* Mo2TeSe3 (space group P3m1): r2SCAN + SOC energy separation of the spin-split valence bands 0.00 meV, α (VB spin splitting) 0.07 eV Å, spin-orbit-induced spin splitting in the conduction band 19 meV
* KBaNpO4 (space group No. 107): r2SCAN+U magnitude of ms(Np) with SOC 1.63 μ_B
* BaAgSb (space group No. 109): r2SCAN + SOC energy separation of the spin-split valence bands 17 meV, spin-orbit-induced spin splitting in the conduction band 0.00 meV, conduction band spin splitting parameter αc 0.29 eV Å
* NaBiMgSe3 (space group No. 11): r2SCAN+rVV10 Bi quadrupolar coupling magnitude 25.8 MHz, highest zero-field quadrupole resonance frequency of the Bi nuclei 4.19 MHz, Vzz(Mg) 0.41 ×10²¹ V/m², asymmetry parameter of the electric field gradient at Mg 0.58, Mg quadrupolar coupling magnitude 1.96 MHz, highest zero-field quadrupole resonance frequency of the Mg nuclei 0.555 MHz